Computed values

The (100) surface of Ag2ZnSiO4 [I-4] (12.4 Å film) was studied in DFT (PBEsol), where its electron affinity equals 5.78 eV. Within HSE06 hybrid DFT, rhombohedral KZn4P3(11-20) surface [R-3m, #166] (4.0 Å thick film) is found to have an electron affinity of 2.22 eV. Within DFT (PBEsol), trigonal Be2HgZnTe4(11-20) surface [P3m1, #156] (4.2 Å thick film) is found to have an electron affinity of 3.22 eV. Within PBEsol+D3(BJ), the (11-20) surface of InAlO3 [R3c] (10.3 Å film) is found to have an electron affinity of 4.71 eV. Within DFT-LDA, a sheet of In5Ga3Te4Se4 [Cm] (1 layer) (remark: doubtful) is found to have an electron affinity of 4.41 eV. A (001) thin film of ZrS2 (thickness: approx. 13 Å) was studied in HSE06 hybrid DFT, where its electron affinity equals 5.18 eV. Within DFT-LDA, a two-dimensional (2D) nanosheet of 3R-WS2 (layer count 1) is found to have an electron affinity of 4.10 eV. Within DFT (PBEsol), trigonal SrCaZn2Si2(11-20) surface [P-3m1, #164] (4.2 Å thick film) is found to have an electron affinity of 2.42 eV. Within HSE06 hybrid DFT, cubic Cs2InCrI6(110) surface [Fm-3m, #225] (8.3 Å thick film) (remark: not the ground state) is found to have an electron affinity of 4.41 eV. Within HSE06@PBE, a two-dimensional (2D) nanosheet of Pb4S2TeSe (remark: doubtful) is found to have an electron affinity of 2.85 eV. orthorhombic SrSbO2Cl(100) surface [Cmcm, #63] (8.5 Å thick film) was studied in HSE06 hybrid DFT, where its electron affinity equals 3.68 eV. Within DFT-LDA, orthorhombic BaCaZnBi2(100) surface [Cmc2_1, #36] (7.1 Å thick film) is found to have an electron affinity of 3.09 eV.